{"formula": "indium(III) phosphide", "sg": "#216", "case": "In_P at the P core of the 90° Shockley partial dislocation, Burgers vector 1/6⟨112⟩, line along ⟨110⟩, glide plane (111), core structure: glide set, with the double-period reconstruction, one defect per 16.7 Å of line", "xc": "r²SCAN", "nearest-neighbor distance of In in bulk, q = +1 [Å]": 2.83, "net charge on the indium atom from Löwdin population analysis, for the bulk defect with total charge +1 [e]": -0.04, "Hirshfeld moment on the In atom in the bulk crystal (q = +1) [Bohr magnetons]": 0.80}
{"formula": "interstitial In impurity in hydrogenated silicon carbonitride dielectric (amorphous SiCN:H, [H] = 21 at.%)", "case": "for q = +2, averaged over cells with only the lowest-energy site of each counted", "xc": "r²SCAN", "remark": "this method missed its lab check; the glass is a bond-switching model; the guest binds to a flaw of the glass in some cells; charge or spin leaves the guest in some cells", "first-neighbour distance of the In atom [Å]": 2.51}
{"formula": "tantalum metal", "sg": "#229", "case": "substitutional In on the Ta site at the 1/2⟨111⟩ edge dislocation, 1/2⟨111⟩(110) slip system, dislocation line along ⟨112⟩, one defect every 8.0 Å along the dislocation", "xc": "PBEsol", "d_NN(In) in the bulk [Å]": 2.92, "q_Löwdin(In), bulk [e]": -0.75}